DFT results

1. HgBeS2 (space group Pna21), (010) surface, ending in S over HgBe: r2SCAN azimuthally averaged tensile surface stress 0.1 N/m
2. GaP (space group F-43m), Zn migration by the vacancy mechanism, zinc-blende, on Ga's site, paired with a vacancy of Ga, charge -4: r2SCAN (remark: The guest and the vacancy have formal charges of one sign, so they may repel, and be kept together only by the definition) ΔE_m for 3D migration 2.04 eV, energy of the highest saddle point for an impurity jump 1.70 eV
3. rosiaite-type CaSb2O6, V_Sb: r2SCAN with HSE06 band edges zero-phonon line for hole capture in charge state -1 2.63 eV, relaxation energy for hole capture in charge state -1 0.94 eV, average phonon energy for hole capture in charge state -1 49 meV, ΔE_b (classical, nonradiative hole capture, q = -1) 0.76 eV, photoluminescence peak energy for radiative recombination of a valence-band hole with the defect in charge state -1 1.69 eV, full width at half maximum of the emission band at room temperature for hole capture at charge -1 0.59 eV
4. Heusler SmAu2In (1 1 1) surface, top layer In, then Au and, on the other side, top layer Au, then Sm: r2SCAN average surface energy of the two slab faces 1.06 J/m², mean tensile surface stress τ (in-plane average) 1.4 N/m
5. zinc-blende CdTe, diffusion of interstitial Zr, net charge +4: r2SCAN (remark: this method missed its lab check) ΔE_m for three-dimensional migration 1.53 eV
6. ullmannite-type BiIrS, P_S: r2SCAN with HSE06 band edges number of singly occupied orbitals in the 0 charge state 1, number of singly occupied orbitals in the -1 charge state 0.00
7. Al7BN8 (space group Cm), V_N, Wyckoff position 2a at (0.42, 0, 0.67), chemical potentials most favourable to the defect: r2SCAN with HSE06 band edges defect formation energy with E_F halfway between the VBM and CBM 1.08 eV
8. MgHfN2 (magnesium hafnium nitride) (space group R-3m): r2SCAN calculated smallest direct gap including spin–orbit coupling (SOC) 2.69 eV
9. α-quartz GeO2, diffusion of interstitial Cr, triply positive, unpaired electrons: 3: r2SCAN migration barrier E_m in the [0 0 1] direction 0.70 eV, upper limit on E_mig for 3D diffusion 1.59 eV
10. CrHfSe4 (chromium hafnium selenide) (space group C2/m): r2SCAN+rVV10 layer exfoliation energy 19.1 meV Å⁻², layer exfoliation energy (ΔE_exf) 71 meV atom⁻¹, E_exf (lower-energy stacking) 21.8 meV Å⁻², monolayer density of states at the Fermi level 0.38 per eV per atom, work function of the layer 6.13 eV
11. LiBeN (lithium beryllium nitride) (space group P2_1/c), V_Be: r2SCAN with HSE06 band edges zero-phonon line for electron capture in charge state -1 1.76 eV, d_FC (electron capture, initial charge state -1) 0.66 eV, mean phonon energy E_ph for capture of an electron by the -1 charge state 91 meV, Huang–Rhys factor (lower bound) for electron capture in the -1 charge state 7.2, classical barrier height E_b for radiationless electron capture at defect charge -1 0.46 eV, luminescence peak if a centre of charge -1 captures an electron radiatively 1.10 eV
12. Ta0.5Ho0.5B2 (space group P6/mmm), randomly substituted solid solution: r2SCAN ⟨d_NN(Ta–B)⟩ 2.52 Å, ⟨d_NN(Ho–B)⟩ 2.57 Å
13. SrSnO3 (strontium tin oxide) (space group Imma), Cl_O, 8g (0.25, 0.04, 0.25): r2SCAN with HSE06 band edges (remark: further charges may be stable; The perfect crystal gains by a distortion that a defect or a carrier set off in another calculation, so it is probably unstable at 0 K, and these numbers are for the undistorted form) (+1/0) CTL above the VBM 3.45 eV, (+1/0) CTL below the CBM 0.02 eV
14. BiMg2O2(PO4) (space group Cmcm), (0 1 0) slab, top layer half a plane of O, then BiMg2: r2SCAN specific surface energy 1.25 J/m²
15. Zr2N2Se (space group P6_3/mmc), C_N: r2SCAN with HSE06 band edges number of singly occupied orbitals in the +3 charge state 0.00, number of singly occupied orbitals in the +2 charge state 1, number of singly occupied orbitals in the +1 charge state 0.00, number of singly occupied orbitals in the 0 charge state 1, number of singly occupied orbitals in the -1 charge state 0.00
16. ordered Sr0.75Ca0.25O (space group Cmmm), V_Ca: r2SCAN with HSE06 band edges (-1/-2) CTL above the VBM 1.46 eV, (-1/-2) CTL below the CBM 3.36 eV